{"compound": "ScCu4Sn", "space_group": "F-43m", "method": "r2SCAN meta-GGA", "zz component of the Sc electric-field-gradient tensor in its principal axis system [×10²¹ V/m²]": 0.00, "zz component of the Cu electric-field-gradient tensor in its principal axis system [×10²¹ V/m²]": -5.66, "asymmetry parameter of the electric field gradient at Cu": 0.00, "absolute value of the nuclear quadrupole coupling constant of copper [MHz]": 30.1, "highest Cu NQR frequency [MHz]": 15.0, "zz component of the Sn electric-field-gradient tensor in its principal axis system [×10²¹ V/m²]": 0.00}
{"compound": "Zn2Ga7Al2", "space_group": "C2/m", "method": "r2SCAN meta-GGA", "lightness (L*)": 94, "a* (CIELAB colour)": 0.00, "CIELAB b*": 0.00, "CIELAB chroma C*": 0.00}
{"compound": "TeSO4", "space_group": "Ima2", "method": "r²SCAN shifted to the HSE06 gap", "absorption threshold for vertical transitions at α = 1 μm⁻¹ [eV]": 4.63, "calculated onset–gap separation (E_onset − E_gap) [eV]": 0.27, "absorption threshold for vertical transitions at α = 10 μm⁻¹ [eV]": 4.65, "direct optical absorption coefficient α at λ = 589 nm [per μm]": 0.00, "ideal solar cell efficiency for a 0.5 μm thick absorber with direct absorption only [%]": 0.0}
{"compound": "Ce2Al3Ge4", "space_group": "Cmce", "method": "r2SCAN meta-GGA", "Ce 5d projected DOS at the Fermi level (states/eV per Ce atom)": 0.40, "Ce 4f projected DOS at the Fermi level (states/eV per Ce atom)": 0.58, "Al 3p projected DOS at the Fermi level (states/eV per Al atom)": 0.13, "Ge 4s projected DOS at the Fermi level (states/eV per Ge atom)": 0.034, "Ge 4p projected DOS at the Fermi level (states/eV per Ge atom)": 0.14}
{"compound": "Li4CrU3S8", "space_group": "C2/m", "method": "r2SCAN meta-GGA", "net magnetic moment μ [Bohr magnetons per atom]": 0.75}
{"compound": "Hf2PS", "space_group": "R3m", "method": "r2SCAN meta-GGA", "mean atoms-in-molecules (AIM) basin volume for Hf [Å³]": 14.0, "mean atoms-in-molecules (AIM) basin volume for P [Å³]": 21.2, "mean atoms-in-molecules (AIM) basin volume for S [Å³]": 21.5}
{"compound": "CeSb", "space_group": "Fm-3m", "system": "121Sb Mössbauer spectrum", "method": "r²SCAN+rVV10", "Sb Mössbauer isomer shift with respect to InSb [mm/s]": 1.06, "nuclear quadrupole coupling constant of antimony [mm/s]": -0.01, "zz component of the Sb electric-field-gradient tensor in its principal axis system [×10²¹ V/m²]": 0.018, "asymmetry parameter of the electric field gradient at Sb": 0.00}
{"compound": "CoIr2", "space_group": "P-62m", "method": "r2SCAN meta-GGA", "average volume per atom [A^3/atom]": 13.2}
{"compound": "RbNa2TaSe4", "space_group": "I-42m", "method": "r²SCAN + spin-orbit coupling", "spin-orbit split-off energy [eV]": 0.20, "VB spin splitting [meV]": 8, "coefficient α of the SOC-induced valence-band spin splitting [eV Å]": 0.16, "energy separation of the spin-split conduction bands [meV]": 0.00, "conduction-band spin-splitting coefficient α [eV Å]": 0.05}
{"compound": "ScNb2Rh9", "space_group": "P4/mmm", "method": "r2SCAN meta-GGA", "average volume per atom [A^3/atom]": 14.6}
{"compound": "Ta6NbW5", "space_group": "Immm", "method": "r2SCAN meta-GGA", "calculated band gap in the presence of spin-orbit coupling [eV]": 0.00}
{"compound": "HfRhPdPt", "space_group": "Pmmm", "method": "r2SCAN meta-GGA", "rigidity modulus [GPa]": 103, "E-modulus [GPa]": 269, "Poisson's ratio": 0.30, "crystal density [g/cm3]": 15.5, "bulk modulus of elasticity [GPa]": 228, "Ranganathan–Ostoja-Starzewski anisotropy index": 0.36}
{"compound": "Ba3MnSb2O9", "space_group": "P-3m1", "method": "r²SCAN+U", "volume dependence of the magnetic moment, ∂ln m/∂ln V": 0.07, "bulk modulus of elasticity [GPa]": 137}
{"compound": "Sr3CaTa2O9", "space_group": "P21/c", "method": "r²SCAN shifted to the HSE06 gap", "n (λ = 589 nm, E at 12° to a)": 1.98, "refractive index at 589 nm for light polarized along b": 2.00, "n (λ = 589 nm, E at 12° to c)": 2.00}
{"compound": "Cu3AsSe2S2", "space_group": "Fmm2", "method": "r2SCAN meta-GGA", "rigidity modulus [GPa]": 30.5, "E-modulus [GPa]": 80.3, "Poisson's ratio": 0.32, "crystal density [g/cm3]": 5.13, "bulk modulus of elasticity [GPa]": 73.7, "Ranganathan–Ostoja-Starzewski anisotropy index": 0.75}
{"compound": "Zr3Ni2PtAl3", "space_group": "P-62m", "method": "r2SCAN meta-GGA", "avg. Bader charge (Zr) [e]": 1.52, "avg. Bader charge (Ni) [e]": -2.38, "avg. Bader charge (Pt) [e]": -3.79, "avg. Bader charge (Al) [e]": 1.33}